First-principles data

formula; system; method; remark; ⁷¹Ga C_Q [MHz]; quadrupolar asymmetry parameter η_Q
amorphous GaZnO_x (Ga/Zn = 5/1); "Ga atom (with a share of the trapped electrons; neighbours O at 1.84, 1.89 and 2.04 Å; H at 2.20 Å; nearest metal Ga at 2.39 Å; 1.92 Å from the defect) at an O vacancy holding one H (charge -1; as H on metal; the missing O was bonded to 3 Ga; nearest metals Ga at 1.9 Å, Ga at 2.0 Å, Ga at 2.5 Å, Ga at 2.9 Å and Zn at 3.0 Å)"; HSE06 on r2SCAN geometries; "such values missed their lab check; a learned potential made the glass; metals trap two of the electrons; includes a lasting rearrangement of the glass"; 40.4; 0.63